Calculated properties

When the reaction BuCCH → C6H9* + H* (by C-H scission, opening one of the surface's Si-N bonds; BuCCH = 1-hexyne) on non-crystalline Si3N4 with 4.3 surface NH2 and 4.3 surface NH per square nanometer (lateral cell area 1.16 nm², under 10 Pa of gas) is calculated with transition-state theory on ωB97M-V//r2SCAN+rVV10 (remark: r2SCAN+rVV10 missed its lab check on sticking probabilities; its edge-sharing tetrahedra may be unusually reactive; one patch of a glass that a learned potential made; the product can fall back, so it assumes a further step that takes 1 s; the slab has a lower form), the log10 of the net rate per site in s⁻¹, ignoring competing reactions (150 °C) is -11.5, the log10 of the net rate per site in s⁻¹, ignoring competing reactions (250 °C) is -10.0, the log10 of the net rate per site in s⁻¹, ignoring competing reactions (350 °C) is -10.4 and the log10 of the net rate per site in s⁻¹, ignoring competing reactions (450 °C) is -10.8. We ran ωB97M-V//ωB97X-D3(BJ) on gaseous SnF2(OH) (name: difluoro(hydroxo)tin) (remark: not checked against measurements) and found that its vertical ionization energy is 10.43 eV, its adiabatic ionization energy is 9.39 eV, its vertical electron affinity is 3.01 eV, its adiabatic electron affinity is 3.75 eV and its anion vertical detachment energy is 4.28 eV. We ran RPBE//r2SCAN+rVV10 on the removal of one surface atom as RuF(g) on F adsorbed at 7.9 nm⁻² on Ru(0001) bearing a 0.25 ML (2×2) adlayer of hcp-site O (A = 1.01 nm² per surface cell) (remark: not checked against measurements; an upper bound) and found that its removal energy (at the easiest site found, with any ligands taken from the surface) is 5.52 eV. When Ti(OiPr)4 adsorbed on bare monoclinic ZrO2(-111) (adsorbed as the whole molecule, 0.56 per square nanometre) is calculated with ωB97M-V//r2SCAN+rVV10 (remark: not checked against measurements; at best metastable, as a reacted form is lower in r2SCAN+rVV10), the adsorption energy (negative if bound) is -4.00 eV. When Cl_ad on free-standing ML 2H-WS2 is calculated with HSE06 (remark: not checked against measurements), the formation energy when neutral (from Cl2 gas) is 0.80 eV. When gaseous Hf(MeCp)(NMe2)2⁺ (singlet, cation of: bis(dimethylamido)(methylcyclopentadienyl)hafnium) is calculated with ωB97X-D3(BJ), the Hirshfeld charge on the Hf atom is 0.81 e, the Hirshfeld charge on the methylcyclopentadienyl ligand is 0.19 e, the least positive Hirshfeld charge on one dimethylamido ligand is -0.04 e and the most positive Hirshfeld charge on one dimethylamido ligand is 0.04 e. When Ru4Sn6Y (I-42m, No. 121) (geometry optimized at the r²SCAN level) is calculated with r2SCAN + Boltzmann transport with a constant mean free path (remark: not checked against measurements), the transverse orbital magnetoresistance Δρ/ρ (averaged over three axes, with field times mean free path at 100 T nm) is 1.0 %, the transverse orbital magnetoresistance Δρ/ρ (averaged over three axes, with field times mean free path at 1000 T nm) is 38 %, the longitudinal orbital magnetoresistance Δρ/ρ (averaged over three axes, with field times mean free path at 100 T nm) is 0.49 % and the longitudinal orbital magnetoresistance Δρ/ρ (averaged over three axes, with field times mean free path at 1000 T nm) is 19 %. When Lu-doped wurtzite Al0.67Sc0.33N with Lu on 8.33% of cation sites (stress-free, Al28Sc16Lu4N48 SQS supercell, one configuration) is calculated with r2SCAN+rVV10, the mean Bader charge of Al is 2.49 e, the mean Bader charge of Sc is 1.88 e, the mean Bader charge of Lu is 1.92 e and the mean Bader charge of N is -2.24 e. When the gas-phase dissociative electron attachment e⁻ + Hdmpd → CH3CCHC(CH2)CH3⁻ + CH3 (parent molecule: 2,4-dimethyl-1,3-pentadiene) is calculated with CCSD(T)//ωB97X-D3(BJ) (remark: not checked against measurements), the thermochemical threshold energy at 0 K is 3.04 eV. We ran HSE06 on r2SCAN geometries on a Ga atom (bonded to 5 O; 3.72 Å from the defect) at an O vacancy holding one H (charge -1; as H on metal; the missing O was bonded to 2 In and 1 Ga; nearest metals Ga at 1.5 Å, In at 2.0 Å, In at 2.4 Å, Ga at 3.0 Å and Ga at 3.4 Å) in amorphous In-Ga oxide (In:Ga = 1:2) (remark: such values missed their lab check; a learned potential made the glass; metals trap two of the electrons, and in HSE06 such forms are almost never as stable as charge +1) and found that its quadrupole coupling C_Q of ⁷¹Ga is 21.9 MHz. When P in place of one N atom 2.4 Å below the N-terminated ε-TaN(10-11) surface is calculated with rev-vdW-DF2, the height of P above the clean surface's top atoms is -2.30 Å, the displacement of P from the lattice site is 0.12 Å, the distance from P to the nearest Ta is 2.26 Å, the distance from P to the nearest N is 2.75 Å, the Bader charge of P is -1.07 e and the largest displacement of a host atom is 0.29 Å. When the etch step (*Ge)2(*GeCl)GeCl → (*Ge)2GeCl2 + *Ge (Cl moving from its neighbour; once the site has reacted with 1 Cl2) on bare Ge(100), with buckled dimers (p(2×2)) (1.28 nm² cell) is calculated with rev-vdW-DF2//r2SCAN+rVV10 (remark: not checked against measurements; other bonds change too; the product isn't quite the equation's), the reaction energy is 0.24 eV. We ran r2SCAN+rVV10 on calcium-doped HfO2 in the polar Pca2_1 phase, Ca on 3.12% of cation sites with compensating V_O on 1.56% of O sites ((001)-oriented film at +3% epitaxial strain, biaxial, one Hf31CaO63 special quasirandom structure, uniform switching through the Pbcm phase, oxygen ions passing through the cation planes) and found that its volume per cation site (at the transition state) is 33.44 Å³ and its theoretical band gap (at the transition state) is 3.3 eV. When the ligand substitution [Zr(OH)2(H2O)6]²⁺ + C5H8O2 ⇄ [Zr(C5H7O2)(OH)(H2O)4]²⁺ + 3 H2O in aqueous medium (ligand, in any protonation state: acetylacetonate) is calculated with r2SCAN-D4/SMD//B3LYP-D4 with no outer waters (remark: not checked against measurements, and ωB97M-V/SMD's mean absolute error on binding constants is 8.1 log units), the log10 of the equilibrium constant at 25 °C is 10.3. When the gas-phase reaction Rh(EtCp)(chd) + H2 → RhH(chd) + EtCpH (chd: 1,3-cyclohexadiene) is calculated with CCSD(T)//PBE0-D3(BJ) (remark: not checked against measurements; the saddle lies below the separated products; oxidative addition wasn't searched), the activation enthalpy at 298 K (one step, from separated reactants) is 193.0 kJ/mol. We ran transition-state theory on HSE06-D3(BJ)//r2SCAN+rVV10 on the reaction aniline → NHPh* + H* (by N-H scission) on amorphous WO3 surface bearing 4.1 OH groups per square nanometer, a model of the native oxide on W metal (lateral cell area 1.46 nm², under 10 Pa of gas) (remark: r2SCAN+rVV10 missed its lab check on sticking probabilities; one patch of a glass that a learned potential made; the product can fall back, so it assumes a further step that takes 1 s; with estimated vibrations) and found that its log10 of the net rate per site in s⁻¹, ignoring competing reactions (150 °C) is -9.1, its log10 of the net rate per site in s⁻¹, ignoring competing reactions (250 °C) is -9.9, its log10 of the net rate per site in s⁻¹, ignoring competing reactions (350 °C) is -10.5 and its log10 of the net rate per site in s⁻¹, ignoring competing reactions (450 °C) is -10.9.